compound, space group, case, functional, formation enthalpy [eV]
PtTe2, P-3m1, "neutral Pt vacancy, 27-atom cell, Pt-rich", PBE, 1.9